Q: What does r2SCAN meta-GGA give for PtNiCo$_{2}$Hf$_{4}$ (Pm, monoclinic)?
A: The average volume per atom is 16.4 Å³ per atom.